Simulation summary

Formula & System & Functional & Result \\
\hline
gas-phase proton-transfer reaction InHCl₂ + H₂ → InH₂Cl + HCl & - & ωB97X-D3(BJ) & d(In-Cl) for the reacting bond of reactant 1 2.30 Å; Mayer bond index for the In-Cl bond that reacts in the first reactant 1.02; Hirshfeld charge of In in the first reactant 0.62 e; r_H–H (reacting bond, reactant 2) 0.76 Å; H-H Mayer bond order (reacting bond, second reactant) 1.00 \\
TS of the ligand exchange InCl₃(g) + GeH₄(g) → InHCl₂(g) + GeH₃Cl(g) & via the spin-singlet route & ωB97X-D3(BJ) & distance between the In and Cl atoms of the bond being broken 2.45 Å; In–Cl Mayer BO (bond being broken) 0.57; distance between the Ge and H atoms of the bond being broken 1.88 Å; Ge–H Mayer BO (bond being broken) 0.38; length of the forming In–H bond 1.81 Å; MBO(In···H) for the bond being formed 0.53 \\